transfer of CH₂CHCH₂ from adsorbed Mo(CH₂CHCH₂) to the Mo(110) surface, leaving a Mo adatom
functional: rev-vdW-DF2
Mo-C distance in the transition state (breaking bond): 3.01 Å
magnitude of the transition state's imaginary frequency (rigid slab): 68 cm-1
net Bader charge on the adsorbate in the transition state: -1.01 e
zero-point correction to the forward barrier: -0.01 eV